Simulation summary

Compound; Symmetry; System; Theory; Remark; Result
loss of I⁻ from SiBr3I on gas-phase electron attachment to leave neutral SiBr3; -; -; r2SCAN-D4//ωB97X-D3(BJ); not checked against measurements; minimum energy thermochemically required for the reaction at 0 K -0.18 eV
zirconium diphosphide (ZrP2); Pnma; crystal structure from r2SCAN, cell edges b, a, c in order of increasing length; LAK + Boltzmann transport with a constant mean free path; not checked against measurements; "relative resistivity change in a transverse magnetic field (orbital effect, averaged over three axes, B times mean free path of 100 T nm) 2.5 %; relative resistivity change in a transverse magnetic field (orbital effect, averaged over three axes, B times mean free path of 1000 T nm) 77 %; orbital LMR at B × MFP = 100 T nm (mean of three axes) 0.89 %; orbital LMR at B × MFP = 1000 T nm (mean of three axes) 20 %"
amorphous SiO2 surface with an OH density of 4.1 nm⁻²; -; 1,2-ethanedithiol adsorbed, A = 1.45 nm², P = 10 Pa; transition-state theory on r2SCAN+rVV10; "not checked against measurements; one patch of a glass that a learned potential made; the slab has a lower form"; log10(θ) at adsorption-desorption equilibrium for the intact molecule, 250 °C, reactions ignored -4.7
an isolated pair of neutral Sc and Sb atoms; -; lowest electronic state found, classical scattering by the repulsive part of the potential, by centre-of-mass energy; scalar-relativistic LDA; not checked against measurements; "elastic momentum-transfer cross section Qm at 100 eV 4.67 Å²; elastic momentum-transfer cross section Qm at 300 eV 2.80 Å²; elastic momentum-transfer cross section Qm at 1000 eV 1.44 Å²; elastic momentum-transfer cross section Qm at 3000 eV 0.726 Å²"
gas-phase cleavage of the parent ion GeH(NH2)⁺ into the fragment ion Ge(NH2)⁺ and atomic H; -; -; ωB97M-V//ωB97X-D3(BJ); not checked against measurements; reaction energy for dissociation at 0 K 0.97 eV
an N dangling bond (backed by two Si) near the interface of Si4O5N2 on Si(001); -; 4.6 Å into the amorphous Si4O5N2 from interface 2, total charge 0, reaction: N-H + H′2 → N-H′ + HH′; r2SCAN + harmonic transition-state theory; "one path at one site in one model; only H's modes are counted; no tunnelling; not checked against measurements"; "KIE (kH/kD) of the reverse reaction at 125 °C 3.6; KIE (kH/kD) of the reverse reaction at 400 °C 2.7"
ruthenium (0001) face carrying 25% of a monolayer of C; -; -; r2SCAN+rVV10; the added element's arrangement is assumed; electron work function 5.55 eV
germanium (Ge); -; B-O pair (B_Ge–O_i), at the measured lattice, charge -1, atom: B with 1 O at 1.37 Å and 3 Ge at 2.15 to 2.17 Å, part of the defect; PBEsol ΔSCF on r2SCAN geometries; "such values missed their lab check, which had only other elements; one k-point can split like atoms by about 0.3 eV"; B 1s BE shift referenced to the boron-on-germanium defect with charge -1 0.53 eV
gas-phase reaction BiH2Ph → BiH + C6H6; -; -; CCSD(T)//PBE0-D3(BJ); "not checked against measurements; the products need a change of spin"; ΔH‡_298K for a single step 118.0 kJ/mol
CH3C(O)O* dissociation to CH3CO* + O* at the (111) surface of copper; -; -; optB88-vdW//rev-vdW-DF2; the same calculation in rev-vdW-DF2 missed its lab check; activation energy (Ea) relative to the adsorbed reactant state 1.82 eV
rock salt AlN with Gd on 16.7% of the cation sites; -; stress-free, one quasi-random Al40Gd8N48 cell; HSE06 on r2SCAN+rVV10 geometries; "this method missed its lab check; 4f levels left out"; calculated VBM–CBM gap (counting any defect levels) 3.15 eV
amorphous indium gallium oxide with an atomic In:Ga ratio of 1:1; -; "In atom (bonded to 6 O; to 5 O without the defect; 3.72 Å from the defect) at an O vacancy (charge +2; the missing O was bonded to 2 In and 1 Ga; nearest metals Ga at 2.5 Å, In at 2.5 Å, In at 2.6 Å, Ga at 2.7 Å and In at 3.4 Å)"; HSE06 on r2SCAN geometries; "such values missed their lab check, which had only other elements; a learned potential made the glass"; ¹¹⁵In nuclear quadrupole coupling constant (C_Q) -231 MHz